crystal, space group, case, theory, lattice thermal conductivity (a) [W/(m K)], lattice thermal conductivity (b) [W/(m K)], lattice thermal conductivity (c) [W/(m K)]
Ca₂Al₂O₅, Ima2, at 600 K, r2SCAN, 3.0, 3.3, 3.5
Bi2ScInO6, R3, at 300 K, r2SCAN, 3.2, 3.2, 3.2